DFT results

formula  space group  functional  lowest optical phonon at the zone centre (negative if imaginary) [cm⁻¹]
Fe2Mn  No. 164  MEAM (force field)  149.3
CoNaOTe  No. 160  SevenNet-l3i5 (machine-learned potential)  92.28